Calculations on the reaction SiHCl3* → SiHCl2* + Cl* on Si-terminated PtSi(011) (axes b < a < c) precovered with 6.3 Cl per nm² (1.58 nm² cell) with rev-vdW-DF2 (remark: not checked against measurements; the layer rearranges into a higher form than its reference, and a lower one may exist) yield a ΔrE for separately adsorbed species of 0.82 eV.
Calculations on an O atom (bonded to 3 In; 3.55 Å from the defect) at interstitial H (charge -1; as a hydroxyl; nearest metals Zn at 2.4 Å, Ga at 2.4 Å, Ga at 2.5 Å, Ga at 2.7 Å and In at 2.9 Å) in amorphous In-Ga-Zn oxide (In:Ga:Zn = 3:2:1) with HSE06 on r²SCAN geometries (remark: such values missed their lab check; a learned potential made the glass; metals trap two of the electrons, and in HSE06 such forms are almost never as stable as charge +1; includes a lasting rearrangement of the glass) yield a C_Q(¹⁷O) of 4.08 MHz.
With HISS, we obtain for interstitial O in amorphous In-Ga-Zn oxide (In:Ga:Zn = 2:1:1) (at a site where it rests at charge 0 as a peroxide ion, with O bonded to In at 2.25 Å, In at 2.27 Å, In at 2.28 Å, and O bonded to In at 2.15 Å, In at 2.59 Å) (remark: a learned potential made the glass; not checked against measurements, and a related check on crystals missed; a single hole may be bound too weakly; one site in one model; a lower form of another sort isn't counted) an effective electron–electron correlation energy U of -0.07 eV.
With DFT-r2SCAN, we obtain for an oxygen divacancy (VO–VO) in ordered Hf0.5Zr0.5O2 (Pc) (on the O site with 2 Hf + 1 Zr neighbours at a mean 2.11 Å and the O site with 2 Hf + 2 Zr neighbours at a mean 2.19 Å, net spin 1 μB at charge -1 and 0 μB at charge -2, in a metastable form at charge -1) (remark: one charge is never the lowest (negative U); such barriers missed their lab check, and real ones can be far lower) an Eb,n (classical, CC diagram, q = -1 before capture) of 0.03 eV and a Marcus barrier height for electron trapping at the defect with charge -1 of 0.02 eV.
Calculations on germanium in an interstitial position (Ge(i)) in rhodium silicide (RhSi) (Pnma) with RPBE on r²SCAN geometries (remark: not checked against measurements; it pushes an atom of Si off its site) yield a heat of solution of Ge from bulk germanium of 2.74 eV.
With DFT-r2SCAN, we obtain for the hydrogen–phosphorus complex (H(i)–P(In)) in zinc-blende indium phosphide (charge +1, C3v symmetry, local vibrational mode: the highest of 9 found about its light atoms, mainly a stretch of P-H) (remark: further local modes may be missing) a H→D isotope shift of the defect's harmonic vibrational frequency of -660.5 cm-1 and a harmonic isotopic frequency ratio ω_H/ωD (D substituted for the H atom of the defect) of 1.394.
With r²SCAN+rVV10, we obtain for an O atom (bonded to H and O; donating an H bond to O) of intact adsorbed H2O2 on clean anatase-TiO2(101) slab (coverage 0.86 per nm²) a bonded O–H distance of 0.99 Å, a length of the O–O bond of 1.44 Å, a H···acceptor distance of the hydrogen bond donated to O of 1.79 Å and a Δz above the uppermost heavy atom of the adsorbate-free surface of 1.9 Å.
With rev-vdW-DF2, we obtain for an ordered monolayer of the alcohol C8H18O (R-OH → RO* + ½ H2, R = octyl) on bare Ta(110) (3.72 molecules per nm², 2 per cell) a number of gauche dihedrals in the tail chains of 0 per cell, an average number of bonds between adsorbate and surface, Nb of 3 per molecule and an avg. bond length, adsorbate O to substrate Ta of 2.23 Å.
With DFT-HSE06, we obtain for the titanium–phosphorus complex (TiSi–PSi) in β-silicon nitride (charge 0, spin 1/2, about C1 symmetry, nucleus: Si with 4 N at 1.67 to 1.76 Å, 2.95 Å from the atom with the most spin) a net unpaired spin inside the atomic Voronoi polyhedron of 0.005 electrons, a s-orbital spin population in the atom's PAW sphere of 0.002 electrons, a spin-up minus spin-down p occupation in the atom's PAW sphere of 0.002 electrons and a d-orbital spin population in the atom's PAW sphere of 0.002 electrons.
With DFT-r2SCAN, we obtain for the fluorine–silicon complex (F(i)–Si(Ga)) in alpha-gallium nitride (charge 0, Cs symmetry, local vibrational mode: the 9th highest of 10 found about its light atoms, in a phonon gap) (remark: its lab check passed, but had no case like this; further local modes may be missing) a Δω_harm (²⁸Si→³⁰Si at defect Si) of -3.3 cm-1.
With LAK on r²SCAN geometries, we obtain for an In atom (bonded to 6 O at 2.08 to 2.25 Å) in amorphous In-Zn oxide (In:Zn = 1:2) (defect-free, quenched sample 5) (remark: such values missed their lab check, which had only other elements; a learned potential made the glass) a ¹¹⁵In C_Q of -154 MHz.
With DFT-r2SCAN, we obtain for cleavage fracture on a (001) plane decorated with O_Si substitutional defects in molybdenum disilicide (MoSi2) (I4/mmm) (C11b structure, 2.44 O per nm² or 1 per 4 primitive cells of the plane, neutral cell, cut between atomic planes 1.33 Å apart, with Si outermost on both sides, with O in the crystal before cleaving) an O Bader charge of -1.41 e, a minimum O-Si distance of 1.758 Å and an expansion perpendicular to the sheet of 0.06 Å.
With HISS, we obtain for an O vacancy with added H near the interface of orthorhombic Hf0.5Zr0.5O2(100) on amorphous SiO2 (5.9 Å into the orthorhombic Hf0.5Zr0.5O2 from interface 1) (remark: one site in one model; not checked against measurements) a hydrogen binding energy (positive when bound, relative to the free atom) for a charge-conserving reaction at q = +1 of 3.77 eV, a hydrogen binding energy (positive when bound, relative to the free atom) for a charge-conserving reaction at q = 0 of 2.88 eV, a hydrogen binding energy (positive when bound, relative to the free atom) for a charge-conserving reaction at q = -1 of 3.09 eV, a binding energy (positive if bound) relative to a free H atom (Fermi level at mid-gap of orthorhombic Hf0.5Zr0.5O2) of 2.75 eV and a binding energy (positive if bound) relative to a free H atom (Fermi level at the CBM of orthorhombic Hf0.5Zr0.5O2) of 2.60 eV.
Calculations on CH3OH* → CH2OH* + H* on Ir(211) at a MeCp precoverage of 1.6 nm⁻² (1.82 nm² cell) with RPBE//rev-vdW-DF2 (remark: the clean surface's cell may differ in width) yield an ETS(covered) − ETS(clean), both relative to the gas phase of 0.28 eV.
Calculations on the reaction Ge-O-H* + InMe3 → Ge-O-InMe2* + CH4 (next cycle's ligand exchange; following O-H* + GeCl4 → O-GeCl3* + HCl and then O-GeCl3* + H2O → O-GeCl2(OH)* + HCl and then O-GeCl2(OH)* + H2O → O-GeCl(OH)2* + HCl and then O-GeCl(OH)2* + H2O → O-Ge(OH)3* + HCl; the grafted Ge is bonded to one O of the surface) on (101)-oriented alpha-cristobalite SiO2 with a silanol number of 4.9 OH/nm2 (all single silanols) (1.63 nm² cell) with HSE06-D3(BJ)//r²SCAN+rVV10 yield a slab LUMO energy relative to vacuum after the reaction step (any gaseous product removed) of -1.68 eV.
With PBEsol on rescaled r²SCAN geometries, we obtain for a free-standing [100] NW (diameter 0.93 nm) of ditungsten nitride (W2N) (I4_1/amd) (24 atoms per repeat, as W16N8) (remark: not checked against measurements) a formation energy per atom relative to the parent bulk crystal at 0 K of 0.905 eV atom⁻¹ and an energy relative to bulk, normalised to the nominal surface area (T = 0 K) of 2.81 J m-2.